According to MACE-MPA-0 (machine-learned potential), Fe₂GaO₄ (space group Imma, orthorhombic) ((001) in-plane biaxial strain of -2.4%) has an E_strained − E_unstrained of 5.672 meV/atom and a mean in-plane normal stress in the tension-positive convention of -3.486 GPa.